{"formula": "OH-terminated GaN(0001) with H2O replacing OH on one in four of the top Ga atoms", "case": "Si atom (in C3H9Si; bonded to 3 C, and to O of the surface) of reacted SiMe3Cl (split into C3H10OSi (with OH from the slab, with no bond to the surface) and Cl (on Ga)), surface coverage 0.95 nm⁻²", "xc": "PBEsol ΔSCF on r2SCAN+rVV10 geometries", "remark": "not checked against measurements; the slab has an unscreened polarization field; the surface is metastable, as it has a lower form; other products may be lower", "Si 2p3/2 binding energy shift relative to Si bonded to 3 C and one Cl in gas-phase SiMe3Cl [eV]": -1.15}
{"formula": "Ag", "sg": "Fm-3m", "case": "Te replacing Ag at the coherent twin interface with (111) twin plane", "xc": "RPBE on rescaled r2SCAN geometries (VASP)", "remark": "not checked against measurements", "segregation energy at the site closest to the fault plane (negative = bound) [eV]": -0.019}